Relaxed structures from a DFT study of interstitial H near the interface of SiO2 on Si0.75Ge0.25(110) strained to Si

They can include metastable forms and reference structures, such as a clean host or a free molecule. Learned potentials proposed many of the starting structures, and made any amorphous part.

A periodic cell (Ge24H7O73Si128, charge +1), relaxed in HSE06:
232
Lattice="10.8886 0 0 0 11.5491 0 -0.1192 0.8476 31.2664" pbc="T T T"
Si 1.497 0.326 0.64
Si 1.511 4.096 0.56
Si 7.961 6.084 0.648
Si 7.933 2.171 0.657
Si 2.86 6.043 0.682
Si 1.465 7.906 0.67
Si 2.726 9.886 0.728
Si 2.902 2.206 0.792
Si 6.704 8.04 0.848
Si 8.063 9.943 0.811
Si 6.63 0.227 0.871
Si 6.682 4.141 0.855
Si -0.002 0.31 2.515
Si 9.495 2.21 2.471
Si 0.014 4.128 2.463
Si 9.491 6.029 2.475
Ge 0.009 7.956 2.582
Si 9.537 9.932 2.62
Si 4.023 6.053 2.717
Si 3.986 9.913 2.712
Si 5.344 0.254 2.797
Si 4.048 2.186 2.802
Ge 5.399 4.131 2.827
Ge 5.387 8.001 2.8
Si 1.229 0.276 4.548
Si 8.154 2.201 4.471
Si 1.28 4.169 4.492
Si 8.196 6.05 4.498
Si 6.782 0.297 4.625
Si 2.661 6.054 4.606
Si 1.294 7.949 4.619
Ge 2.636 9.91 4.648
Ge 8.18 9.911 4.601
Ge 2.603 2.206 4.651
Si 6.856 4.137 4.671
Si 6.821 7.951 4.674
Si 10.842 0.25 6.511
Ge 9.46 2.176 6.482
Ge 10.861 4.159 6.495
Si 4.076 6.05 6.502
Si 9.492 6.098 6.464
Si 5.452 0.265 6.563
Ge 4.07 2.215 6.593
Si 5.463 4.152 6.559
Si 5.426 7.979 6.568
Si 10.855 7.988 6.554
Si 4.078 9.906 6.568
Si 9.506 9.896 6.579
Ge 8.113 6.071 8.415
Ge 1.339 0.275 8.469
Si 6.786 0.274 8.488
Si 2.693 2.23 8.531
Si 8.117 2.197 8.466
Si 1.327 4.114 8.479
Si 6.768 4.109 8.494
Ge 2.708 6.059 8.469
Si 1.331 8.006 8.477
Si 6.74 8.017 8.519
Si 2.731 9.882 8.502
Si 8.137 9.906 8.492
Si 9.479 2.196 10.389
Si -0.022 4.092 10.405
Si 4.071 6.095 10.423
Ge 9.538 6.072 10.385
Si 0.009 8.032 10.427
Si 9.504 9.911 10.405
Ge 5.395 11.825 10.439
Si 10.844 11.829 10.432
Si 4.001 2.211 10.463
Ge 5.407 4.132 10.458
Si 5.419 7.997 10.468
Si 4.027 9.871 10.468
Si 8.124 2.201 12.315
Si 1.311 4.109 12.344
Ge 2.664 6.075 12.342
Si 1.337 11.815 12.349
Si 2.668 2.197 12.389
Si 6.773 4.101 12.413
Ge 8.123 6.063 12.365
Si 1.3 8.034 12.4
Si 6.736 8.004 12.418
Si 2.699 9.911 12.413
Ge 8.148 9.914 12.376
Si 6.76 11.85 12.398
Ge 9.519 2.225 14.241
Si 4.031 2.188 14.305
Si 5.412 4.078 14.329
Si 0.003 4.165 14.288
Ge 4.087 6.072 14.324
Si 9.531 6.075 14.275
Si -0.036 7.995 14.344
Ge 0.016 11.786 14.341
Si 5.399 11.844 14.318
Si 5.405 8.045 14.367
Si 4.02 9.935 14.386
Si 9.478 9.877 14.358
Si 1.416 4.13 16.172
Ge 8.081 6.046 16.159
Si 8.081 9.933 16.248
Si 6.745 11.84 16.239
Si 2.744 2.193 16.26
Ge 8.199 2.203 16.26
Si 6.729 4.092 16.264
Si 2.709 6.054 16.257
Si 6.717 8.028 16.33
Si 1.343 11.861 16.339
Ge 1.286 7.985 16.364
Si 2.707 9.927 16.383
Si 0.156 4.233 18.107
Si 9.463 5.979 18.056
Si 4.082 2.181 18.204
Si 9.649 2.359 18.176
Si 5.42 4.097 18.228
Si 4.009 5.973 18.198
Si 5.254 7.948 18.236
Si 9.407 9.994 18.158
Si 5.457 11.824 18.2
Si 10.646 7.992 18.257
Si -0.042 11.839 18.265
Si 4.005 10.006 18.398
O 8.376 5.638 19.303
H 3.185 2.171 19.395
O 8.59 2.841 19.353
O 1.042 4.374 19.502
O 8.502 10.107 19.541
O 6.442 11.783 19.52
O 6.316 4.127 19.628
O 3.115 6.001 19.572
O 0.87 11.601 19.612
H 6.95 6.871 19.661
O 6.251 7.559 19.796
O 3.132 10.27 19.77
Si 7.902 4.181 19.924
Si 1.92 5.36 20.446
Si 7.419 10.891 20.433
Si 0.278 7.941 20.533
Si 1.77 10.667 20.58
O 1.027 6.578 21.012
O 1.067 9.277 20.987
H 9.85 7.964 21.198
O 6.592 9.717 21.204
Si 6.166 8.194 21.395
O 8.3 4.234 21.455
O 8.079 11.878 21.514
O 2.517 4.538 21.684
O 1.963 11.48 21.943
O 4.67 8.131 21.973
O 7.099 7.221 22.27
O 3.08 2.116 22.577
O 4.961 3.967 22.571
Si 3.364 3.695 22.746
Si 8.741 4.608 22.945
Si 7.709 0.819 23.014
O 6.647 2.023 23.01
O 9.243 6.155 23.052
Si 2.086 0.986 23.159
O 9.944 3.668 23.422
Si 8.179 7.282 23.522
Si 6.094 3.416 23.602
Si 4.459 8.308 23.594
O 0.71 1.679 23.65
O 8.455 8.882 23.66
O 9.047 1.221 23.788
O 7.367 4.401 23.79
O 6.998 11.141 23.753
O 3.262 9.305 23.926
Si 10.206 2.263 24.188
O 4.101 6.856 24.208
O 5.87 8.87 24.169
O 2.957 4.056 24.276
Si 7.244 9.706 24.406
O 2.705 11.774 24.447
O 0.829 10.046 24.77
H 0.402 9.201 24.904
Si 2.418 10.258 24.941
O 5.36 3.27 25.041
O 7.868 6.867 25.065
Si 3.915 3.798 25.567
O 10.107 2.537 25.783
Si 3.627 6.696 25.759
O 2.031 6.961 25.886
O 7.583 9.925 25.959
O 10.317 7.152 26.144
O 9.08 4.883 26.337
O 4.036 5.235 26.308
Si 8.838 6.478 26.314
H 6.69 0.719 26.464
O 3.276 2.688 26.526
O 4.418 7.852 26.549
O 2.89 9.991 26.468
Si 9.47 3.443 26.966
Si 0.828 7.041 26.962
Si 6.777 10.907 26.99
O 5.314 10.293 27.176
Si 4.098 9.268 27.269
O 8.141 2.81 27.647
O 8.155 7.04 27.656
O 1.395 1.313 27.813
O 0.896 5.776 27.926
O 1.017 8.324 27.905
Si 2.668 2.289 27.958
O 10.5 3.597 28.202
O 7.503 10.896 28.426
O 9.886 12.041 28.569
O 2.193 3.641 28.713
O 9.697 9.446 28.728
Si 0.81 4.464 28.839
O 3.876 8.871 28.822
O 3.765 1.505 28.85
O 7.396 4.96 28.937
Si 7.466 3.365 29.015
Si 7.435 6.555 29.014
Si 0.558 12.133 28.983
O 5.945 2.855 29.101
O 5.928 7.143 29.089
Si 0.368 9.199 29.08
O 1.129 10.626 29.145
Si 8.944 10.83 29.103
Si 4.811 2.082 29.937
Si 4.772 7.988 29.851
O 8.316 2.929 30.334
O 8.317 6.987 30.312
O 0.679 1.336 30.411
O 0.563 4.849 30.386
O 0.487 8.53 30.54
O 3.778 6.995 30.656
O 8.838 10.92 30.703
O 5.52 0.924 30.806
O 3.994 3.06 30.929
O 5.516 9.001 30.861
H 3.56 10.749 30.862
H 5.587 5.032 31.006

A periodic cell (Ge24H7O73Si128, net moment 1 μB), relaxed in HSE06:
232
Lattice="10.8886 0 0 0 11.5491 0 -0.1192 0.8476 31.2664" pbc="T T T"
Si 1.505 4.099 0.548
Si 1.502 0.326 0.641
Si 7.968 6.088 0.645
Si 7.935 2.171 0.666
Si 2.86 6.042 0.683
Si 1.469 7.908 0.659
Si 2.733 9.887 0.726
Si 2.897 2.212 0.795
Si 8.067 9.947 0.808
Si 6.629 0.228 0.872
Si 6.687 4.144 0.856
Si 6.712 8.042 0.855
Si 0.004 0.307 2.515
Si 9.5 2.208 2.474
Si 0.019 4.127 2.459
Si 9.497 6.029 2.473
Ge 0.016 7.956 2.574
Si 9.541 9.93 2.617
Si 4.026 6.052 2.717
Si 3.991 9.911 2.71
Si 5.346 0.253 2.798
Si 4.05 2.188 2.801
Ge 5.404 4.131 2.826
Ge 5.394 7.999 2.805
Si 1.238 0.272 4.546
Si 8.163 2.197 4.473
Si 1.287 4.166 4.489
Si 8.205 6.047 4.497
Si 6.788 0.293 4.623
Si 2.669 6.051 4.606
Si 1.301 7.946 4.612
Ge 2.645 9.905 4.647
Ge 8.187 9.907 4.6
Ge 2.611 2.203 4.652
Si 6.864 4.134 4.668
Si 6.829 7.946 4.678
Si 10.852 0.243 6.509
Ge 9.47 2.17 6.482
Ge -0.018 4.153 6.493
Si 4.087 6.044 6.502
Si 9.501 6.091 6.462
Si -0.023 7.982 6.547
Si 5.463 0.258 6.562
Ge 4.081 2.209 6.591
Si 5.475 4.147 6.557
Si 5.438 7.972 6.573
Si 4.089 9.899 6.566
Si 9.515 9.889 6.576
Ge 8.128 6.062 8.417
Ge 1.351 0.265 8.466
Si 6.798 0.265 8.486
Si 2.705 2.221 8.528
Si 8.13 2.189 8.467
Si 1.34 4.106 8.476
Si 6.781 4.1 8.489
Ge 2.722 6.051 8.469
Si 1.343 7.997 8.466
Si 6.753 8.006 8.524
Si 2.745 9.872 8.498
Si 8.15 9.897 8.49
Si 9.497 2.186 10.387
Si -0.004 4.083 10.404
Ge 5.42 4.121 10.449
Si 4.084 6.084 10.424
Ge 9.553 6.061 10.388
Si 0.027 8.02 10.417
Si 9.521 9.898 10.401
Si -0.028 11.817 10.43
Ge 5.41 11.812 10.437
Si 4.016 2.199 10.457
Si 5.436 7.984 10.477
Si 4.042 9.857 10.463
Si 8.141 2.192 12.31
Si 1.33 4.095 12.342
Ge 2.688 6.062 12.35
Si 1.36 11.799 12.343
Si 2.689 2.183 12.384
Si 6.786 4.089 12.4
Ge 8.136 6.048 12.369
Si 1.319 8.018 12.386
Si 6.749 7.99 12.433
Si 2.72 9.894 12.41
Ge 8.167 9.897 12.37
Si 6.786 11.835 12.389
Ge 9.534 2.204 14.238
Si 4.067 2.168 14.289
Si 0.02 4.145 14.285
Si 5.432 4.069 14.317
Si 9.54 6.05 14.28
Ge 4.112 6.069 14.333
Si -0.025 7.965 14.317
Si 9.503 9.856 14.345
Ge 0.031 11.772 14.326
Si 5.432 11.824 14.307
Si 5.444 8.035 14.401
Si 4.048 9.922 14.378
Si 1.471 4.114 16.142
Si 2.776 2.173 16.235
Si 6.766 4.069 16.236
Ge 8.104 6.038 16.177
Si 8.115 9.9 16.236
Si 6.762 11.793 16.24
Ge 8.217 2.172 16.264
Si 2.738 6.053 16.268
Ge 1.294 7.987 16.324
Si 2.715 9.939 16.346
Si 1.358 11.854 16.317
Si 6.739 8.012 16.383
Si 9.533 5.945 18.045
Si 0.212 4.211 18.063
Si 4.096 2.137 18.186
Si 9.692 2.337 18.168
Si 5.474 4.049 18.194
Si 4.087 5.952 18.183
Si 10.671 7.99 18.235
Si 9.426 9.989 18.157
Si 5.39 11.719 18.157
Si -0.015 11.829 18.252
Si 5.369 7.911 18.363
Si 3.638 9.593 18.529
H 2.611 8.512 18.803
O 8.598 5.496 19.331
H 3.188 2.163 19.366
O 8.665 2.75 19.388
O 1.075 4.363 19.473
O 8.519 10.14 19.528
O 6.301 11.573 19.505
O 6.406 4.062 19.559
O 3.217 5.891 19.573
O 0.866 11.631 19.626
O 6.151 7.652 19.806
O 3.254 10.576 19.84
Si 7.979 4.12 19.919
Si 1.967 5.338 20.416
Si 7.391 10.832 20.441
Si 0.378 7.973 20.492
Si 1.817 10.754 20.6
O 1.205 9.298 20.933
O 1.118 6.599 20.952
H 9.982 8.024 21.22
Si 6.14 8.162 21.336
O 6.707 9.672 21.325
O 8.003 11.934 21.447
O 8.276 4.147 21.48
O 2.49 4.512 21.69
O 4.654 8.212 21.992
O 1.866 11.514 22.012
O 6.999 7.194 22.322
O 3.1 2.117 22.616
O 4.954 3.99 22.577
Si 3.361 3.706 22.753
Si 8.727 4.619 22.936
Si 7.698 0.848 22.966
O 6.618 2.033 23.02
O 9.204 6.171 23.015
Si 2.08 1.02 23.211
O 9.956 3.729 23.454
Si 8.121 7.277 23.505
Si 6.089 3.435 23.603
Si 4.469 8.353 23.598
O 9.067 1.265 23.689
O 0.725 1.736 23.714
O 8.441 8.871 23.657
O 7.367 4.404 23.807
O 7.046 11.169 23.752
O 3.251 9.331 23.952
Si 10.191 2.304 24.181
O 4.118 6.894 24.218
O 5.848 8.931 24.232
H 0.428 9.6 24.159
O 2.952 4.08 24.282
Si 7.25 9.725 24.396
O 2.689 11.788 24.49
O 5.355 3.287 25.045
O 0.845 9.907 24.963
Si 2.422 10.264 24.984
O 7.843 6.861 25.06
Si 3.915 3.822 25.567
O 10.049 2.524 25.783
Si 3.622 6.715 25.754
O 2.024 6.952 25.867
O 7.607 9.956 25.952
O 10.294 7.127 26.145
O 9.034 4.879 26.346
O 4.04 5.255 26.31
Si 8.813 6.478 26.303
H 6.662 0.726 26.469
O 3.277 2.709 26.529
O 2.908 10.044 26.511
O 4.388 7.859 26.583
Si 0.815 7.061 26.93
Si 9.445 3.447 26.966
Si 6.787 10.912 26.985
O 5.342 10.271 27.211
Si 4.099 9.281 27.294
O 8.133 2.805 27.669
O 8.135 7.047 27.65
O 1.399 1.327 27.812
O 0.897 5.801 27.92
O 1.018 8.334 27.888
Si 2.668 2.308 27.956
O 10.497 3.613 28.186
O 7.514 10.92 28.424
O 9.896 12.052 28.574
O 2.186 3.657 28.713
O 9.7 9.455 28.732
Si 0.804 4.488 28.821
O 3.762 1.522 28.853
O 3.872 8.888 28.85
Si 7.466 3.372 29.03
O 7.402 4.968 28.959
Si 7.435 6.564 29.013
Si 0.568 12.139 28.98
O 5.942 2.872 29.12
O 5.926 7.147 29.102
Si 0.375 9.204 29.063
O 1.136 10.632 29.142
Si 8.952 10.841 29.1
Si 4.807 2.091 29.942
Si 4.771 7.993 29.861
O 8.319 2.93 30.345
O 8.32 7 30.311
O 0.69 1.338 30.412
O 0.557 4.86 30.377
O 0.5 8.534 30.526
O 3.784 6.991 30.664
O 8.842 10.929 30.703
O 5.516 0.93 30.81
O 3.991 3.068 30.936
O 5.516 9.002 30.876
H 3.565 10.756 30.86
H 5.591 5.031 31.009

A periodic cell (Ge24H7O73Si128, net moment 1 μB), relaxed in HSE06:
232
Lattice="10.8886 0 0 0 11.5491 0 -0.1192 0.8476 31.2664" pbc="T T T"
Si 1.5 0.32 0.643
Si 1.507 4.087 0.56
Si 7.933 2.164 0.655
Si 2.857 6.033 0.686
Si 7.963 6.078 0.654
Si 1.467 7.9 0.663
Si 2.729 9.88 0.725
Si 2.902 2.201 0.794
Si 8.066 9.94 0.814
Si 6.626 0.221 0.861
Si 6.684 4.135 0.855
Si 6.711 8.036 0.859
Si 0.003 0.303 2.515
Si 9.497 2.201 2.468
Si 0.017 4.119 2.463
Si 9.497 6.022 2.474
Ge 0.014 7.951 2.576
Si 9.54 9.927 2.622
Si 4.026 6.046 2.717
Si 3.99 9.906 2.707
Si 5.349 0.246 2.792
Si 4.054 2.179 2.8
Ge 5.403 4.124 2.826
Ge 5.391 7.994 2.804
Si 1.237 0.27 4.544
Si 8.162 2.192 4.468
Si 1.287 4.16 4.488
Si 8.206 6.043 4.495
Si 6.789 0.289 4.619
Ge 2.612 2.198 4.648
Si 2.667 6.046 4.603
Si 1.301 7.943 4.612
Ge 2.644 9.903 4.644
Ge 8.188 9.903 4.602
Si 6.865 4.13 4.665
Si 6.83 7.943 4.671
Si 10.853 0.243 6.506
Ge 9.47 2.168 6.477
Ge -0.017 4.15 6.49
Si 4.086 6.042 6.495
Si 9.504 6.089 6.459
Si -0.022 7.98 6.547
Si 5.463 0.256 6.557
Ge 4.083 2.208 6.586
Si 5.475 4.145 6.552
Si 5.437 7.97 6.56
Si 4.089 9.898 6.56
Si 9.518 9.888 6.576
Ge 8.128 6.063 8.409
Ge 1.353 0.267 8.46
Si 6.798 0.264 8.481
Si 2.709 2.221 8.524
Si 8.128 2.188 8.461
Si 1.343 4.104 8.47
Si 6.78 4.101 8.484
Ge 2.722 6.05 8.46
Si 1.346 7.998 8.466
Si 6.755 8.008 8.503
Si 2.747 9.874 8.494
Si 8.151 9.898 8.487
Si 9.494 2.185 10.38
Si -0.006 4.079 10.392
Ge 5.422 4.124 10.445
Si 4.085 6.087 10.411
Ge 9.557 6.062 10.377
Si 0.026 8.024 10.415
Si 5.437 7.988 10.447
Si 9.523 9.903 10.397
Si -0.027 11.821 10.422
Ge 5.417 11.815 10.436
Si 4.021 2.2 10.452
Si 4.046 9.863 10.458
Si 8.146 2.196 12.31
Si 1.331 4.091 12.325
Ge 2.674 6.061 12.324
Si 1.355 11.805 12.337
Si 2.693 2.183 12.376
Si 6.794 4.093 12.393
Ge 8.147 6.051 12.358
Si 1.319 8.026 12.385
Si 6.762 7.995 12.386
Si 2.72 9.903 12.403
Ge 8.177 9.904 12.37
Si 6.789 11.838 12.392
Ge 9.538 2.227 14.242
Si 4.073 2.169 14.281
Si 5.436 4.07 14.304
Si 0.045 4.157 14.278
Ge 4.106 6.061 14.289
Si 9.566 6.059 14.262
Si -0.019 7.989 14.324
Si 5.426 8.022 14.316
Ge 0.029 11.788 14.325
Si 5.432 11.823 14.311
Si 4.043 9.919 14.372
Si 9.496 9.873 14.362
Si 1.505 4.13 16.136
Ge 8.121 6.025 16.144
Si 2.806 2.186 16.241
Si 6.766 4.079 16.227
Si 2.773 6.081 16.247
Si 8.074 9.877 16.237
Si 6.758 11.803 16.249
Ge 8.214 2.174 16.263
Ge 1.306 7.985 16.334
Si 6.716 7.959 16.266
Si 2.698 9.936 16.347
Si 1.37 11.874 16.308
Si 0.229 4.219 18.044
Si 9.541 5.948 18.022
Si 9.421 9.986 18.143
Si 4.144 2.217 18.187
Si 9.7 2.348 18.158
Si 5.496 4.139 18.202
Si 4.115 6.054 18.173
Si 10.67 7.989 18.224
Si -0.022 11.831 18.224
Si 5.446 11.794 18.206
Si 3.943 10 18.361
Si 5.519 8.149 18.45
H 6.611 9.207 18.522
O 8.623 5.514 19.325
H 3.219 2.225 19.357
O 8.695 2.772 19.393
O 1.101 4.386 19.447
O 3.16 6.031 19.503
O 6.418 11.683 19.528
O 6.431 4.09 19.556
O 8.624 10.176 19.573
O 0.835 11.622 19.613
O 3.079 10.294 19.738
Si 8.002 4.141 19.919
O 5.893 7.436 19.93
Si 1.972 5.384 20.386
Si 7.425 10.81 20.441
Si 0.284 7.938 20.505
Si 1.736 10.68 20.573
O 1.079 6.594 20.966
O 1.028 9.293 20.985
H 9.853 7.911 21.16
O 6.689 9.598 21.22
Si 6.055 8.118 21.38
O 8.276 4.165 21.482
O 8.028 11.849 21.521
O 2.556 4.558 21.631
O 1.944 11.482 21.948
O 4.599 8.29 22.073
O 6.914 7.174 22.393
O 3.053 2.133 22.566
O 4.958 3.968 22.566
Si 3.36 3.71 22.718
Si 8.717 4.605 22.948
Si 7.676 0.812 23.006
O 6.594 2 23.013
O 9.163 6.167 23.043
Si 2.066 0.998 23.154
O 9.951 3.712 23.45
Si 8.066 7.258 23.539
O 0.685 1.687 23.641
Si 6.078 3.404 23.6
Si 4.424 8.373 23.673
O 8.384 8.851 23.692
O 9.015 1.263 23.759
O 7.363 4.361 23.82
O 6.993 11.15 23.793
O 3.181 9.307 24.046
Si 10.185 2.282 24.175
O 2.942 4.08 24.248
O 4.091 6.89 24.247
O 5.799 8.937 24.328
Si 7.214 9.713 24.448
O 2.686 11.813 24.462
H 0.359 9.28 24.913
O 0.782 10.137 24.902
O 5.33 3.273 25.039
Si 2.382 10.32 25.019
O 7.811 6.835 25.096
Si 3.887 3.81 25.546
O 10.09 2.529 25.781
Si 3.584 6.701 25.774
O 1.98 6.934 25.878
O 7.609 9.955 25.993
O 10.279 7.161 26.152
O 3.998 5.235 26.312
Si 8.807 6.474 26.32
O 9.074 4.883 26.361
H 6.638 0.718 26.509
O 3.24 2.698 26.504
O 2.886 10.082 26.546
O 4.322 7.852 26.618
Si 9.463 3.436 26.964
Si 0.791 7.041 26.959
Si 6.772 10.904 27.021
O 5.333 10.247 27.233
Si 4.066 9.287 27.316
O 8.134 2.808 27.652
O 8.141 7.042 27.67
O 1.39 1.317 27.816
Si 2.658 2.302 27.944
O 0.849 5.79 27.948
O 1.008 8.33 27.893
O 10.495 3.581 28.203
O 7.498 10.915 28.462
O 9.886 12.046 28.581
O 2.184 3.654 28.704
O 9.693 9.45 28.735
O 3.761 1.521 28.834
Si 0.793 4.464 28.838
O 3.851 8.894 28.875
Si 7.464 3.366 29.017
O 7.387 4.962 28.954
Si 7.424 6.557 29.023
Si 0.559 12.136 28.985
O 5.943 2.859 29.107
O 5.918 7.149 29.103
Si 0.366 9.2 29.075
Si 8.947 10.835 29.114
O 1.125 10.627 29.152
Si 4.803 2.084 29.929
Si 4.764 7.991 29.869
O 8.317 2.926 30.333
O 8.312 6.988 30.319
O 0.685 1.338 30.414
O 0.553 4.833 30.393
O 0.493 8.523 30.532
O 3.783 6.981 30.669
O 8.858 10.916 30.718
O 5.51 0.923 30.801
O 3.987 3.06 30.925
O 5.514 8.997 30.882
H 3.561 10.75 30.858
H 5.589 5.027 31.007

A periodic cell (Ge24H7O73Si128, charge -1), relaxed in HSE06:
232
Lattice="10.8886 0 0 0 11.5491 0 -0.1192 0.8476 31.2664" pbc="T T T"
Si 1.496 0.328 0.642
Si 1.502 4.104 0.555
Si 7.966 6.094 0.641
Si 7.93 2.175 0.67
Si 2.858 6.045 0.688
Si 1.466 7.911 0.655
Si 2.73 9.89 0.723
Si 2.89 2.215 0.8
Si 8.062 9.95 0.807
Si 6.622 0.233 0.869
Si 6.684 4.15 0.856
Si 6.706 8.046 0.853
Si 0.001 0.307 2.515
Si 9.497 2.208 2.475
Si 0.016 4.128 2.462
Si 9.493 6.03 2.469
Ge 0.014 7.957 2.571
Si 9.536 9.931 2.616
Si 4.024 6.054 2.72
Si 3.989 9.911 2.705
Si 5.344 0.253 2.797
Si 4.048 2.188 2.802
Ge 5.403 4.132 2.827
Ge 5.393 8 2.805
Si 1.236 0.271 4.546
Si 8.163 2.195 4.475
Si 1.285 4.164 4.49
Si 8.205 6.045 4.496
Si 6.788 0.291 4.622
Si 2.668 6.049 4.608
Si 1.299 7.944 4.611
Ge 2.644 9.903 4.641
Ge 8.188 9.905 4.602
Ge 2.611 2.201 4.654
Si 6.863 4.132 4.668
Si 6.829 7.944 4.677
Si 10.854 0.24 6.511
Ge 9.47 2.166 6.485
Ge -0.016 4.149 6.496
Si 4.086 6.04 6.503
Si 9.501 6.087 6.462
Si -0.023 7.977 6.547
Si 5.466 0.254 6.562
Ge 4.083 2.204 6.593
Si 5.476 4.143 6.558
Si 5.44 7.967 6.572
Si 4.091 9.895 6.557
Si 9.516 9.885 6.579
Ge 8.131 6.055 8.419
Ge 1.353 0.258 8.468
Si 6.799 0.258 8.489
Si 2.709 2.213 8.531
Si 8.131 2.183 8.47
Si 1.344 4.099 8.478
Si 6.78 4.095 8.491
Ge 2.726 6.044 8.473
Si 1.346 7.991 8.467
Si 6.755 7.999 8.523
Si 2.749 9.865 8.487
Si 8.153 9.89 8.494
Si 9.501 2.177 10.389
Si 0.002 4.073 10.405
Si 4.085 6.075 10.43
Ge 9.558 6.051 10.39
Si 0.03 8.011 10.419
Si 4.046 9.848 10.446
Si 9.524 9.889 10.406
Si -0.025 11.809 10.433
Ge 5.416 11.802 10.443
Si 4.021 2.189 10.461
Ge 5.425 4.112 10.455
Si 5.441 7.975 10.476
Si 8.151 2.177 12.317
Si 1.332 4.081 12.347
Si 1.36 11.787 12.348
Si 2.692 2.17 12.387
Si 6.798 4.076 12.402
Ge 8.149 6.037 12.374
Ge 2.687 6.051 12.356
Si 1.321 8.011 12.39
Si 6.758 7.976 12.43
Si 2.724 9.885 12.384
Ge 8.177 9.884 12.38
Si 6.794 11.823 12.396
Si 4.077 2.149 14.288
Ge 9.53 2.181 14.259
Si 0.018 4.126 14.289
Si 5.439 4.054 14.314
Si 9.558 6.045 14.286
Ge 4.124 6.059 14.332
Si -0.007 7.963 14.336
Si 4.046 9.912 14.34
Ge 0.044 11.755 14.345
Si 5.44 11.804 14.312
Si 5.449 8.031 14.389
Si 9.503 9.847 14.367
Si 1.492 4.082 16.126
Si 2.8 2.145 16.242
Si 6.781 4.062 16.228
Ge 8.103 6.042 16.168
Si 8.088 9.897 16.247
Ge 8.186 2.129 16.272
Si 2.745 6.027 16.263
Ge 1.34 7.986 16.328
Si 1.412 11.798 16.313
Si 6.698 11.77 16.297
Si 6.718 8.001 16.389
Si 2.807 9.895 16.351
Si 0.212 4.194 18.032
Si 9.55 5.943 18.024
Si 9.703 2.312 18.148
Si 9.435 9.975 18.15
Si 4.146 2.129 18.181
Si 5.479 4.052 18.177
Si 4.102 5.948 18.174
Si 10.699 7.984 18.222
Si 0.014 11.801 18.239
Si 5.291 7.947 18.342
Si 5.329 11.637 18.255
Si 3.765 9.8 18.569
H 2.591 8.815 18.781
H 3.193 2.227 19.327
O 8.634 5.488 19.324
O 8.706 2.742 19.392
O 6.434 4.06 19.533
O 1.054 4.352 19.457
O 8.555 10.127 19.541
O 6.41 11.684 19.515
O 3.213 5.863 19.557
O 0.87 11.596 19.626
O 6.122 7.665 19.78
Si 8.003 4.112 19.897
O 3.29 10.634 20.007
Si 1.958 5.321 20.391
Si 7.429 10.854 20.434
Si 0.384 7.963 20.483
Si 1.807 10.742 20.642
O 1.122 6.584 20.944
O 1.183 9.284 20.975
H 9.975 7.987 21.192
Si 6.135 8.187 21.297
O 6.703 9.698 21.302
O 8.277 4.144 21.468
O 8.078 11.902 21.486
O 2.469 4.484 21.67
O 4.66 8.229 21.987
O 1.737 11.506 22.067
O 6.999 7.223 22.297
O 3.078 2.09 22.61
O 4.937 3.959 22.55
Si 3.344 3.68 22.725
Si 8.707 4.625 22.921
Si 7.716 0.839 22.977
O 6.639 2.03 23.005
O 9.191 6.175 23.008
Si 2.042 1.02 23.225
O 9.923 3.737 23.474
Si 8.112 7.291 23.482
Si 6.081 3.425 23.575
Si 4.475 8.363 23.585
O 9.063 1.261 23.744
O 8.442 8.883 23.656
O 0.723 1.779 23.762
O 7.338 4.42 23.784
O 7.035 11.178 23.77
O 3.265 9.347 23.955
H 0.421 9.668 24.134
Si 10.177 2.322 24.206
O 4.112 6.905 24.208
O 5.85 8.928 24.245
O 2.946 4.068 24.258
Si 7.248 9.728 24.396
O 2.665 11.794 24.507
O 5.347 3.273 25.022
O 7.835 6.873 25.045
O 0.849 9.873 24.965
Si 2.419 10.264 24.982
Si 3.91 3.815 25.54
Si 3.615 6.712 25.738
O 10.046 2.545 25.809
O 2.016 6.945 25.86
O 7.608 9.954 25.955
O 10.283 7.133 26.143
O 4.035 5.248 26.284
Si 8.798 6.493 26.29
O 9.01 4.893 26.357
H 6.641 0.719 26.474
O 3.272 2.714 26.52
O 2.904 10.04 26.512
O 4.375 7.845 26.59
Si 0.808 7.067 26.92
Si 9.431 3.467 26.979
Si 6.781 10.904 26.985
O 5.342 10.252 27.22
Si 4.091 9.27 27.292
O 8.119 7.061 27.641
O 8.12 2.813 27.677
O 1.392 1.337 27.811
Si 2.661 2.319 27.946
O 0.888 5.815 27.921
O 1.013 8.342 27.877
O 10.477 3.635 28.204
O 7.511 10.923 28.425
O 9.891 12.057 28.575
O 2.176 3.667 28.702
O 9.699 9.461 28.731
O 3.755 1.535 28.847
Si 0.797 4.502 28.822
O 3.859 8.884 28.851
Si 7.457 3.384 29.036
O 7.402 4.979 28.963
Si 7.43 6.576 29.008
Si 0.564 12.146 28.978
O 5.931 2.891 29.126
O 5.919 7.151 29.104
Si 0.375 9.209 29.056
O 1.133 10.639 29.136
Si 8.949 10.845 29.099
Si 4.796 2.102 29.94
Si 4.763 7.995 29.862
O 8.311 2.936 30.348
O 8.316 7.014 30.305
O 0.686 1.342 30.411
O 0.56 4.871 30.38
O 0.504 8.537 30.517
O 3.781 6.99 30.667
O 8.839 10.931 30.701
O 5.509 0.94 30.805
O 3.978 3.075 30.935
O 5.508 9.006 30.875
H 3.556 10.762 30.851
H 5.589 5.031 31.008
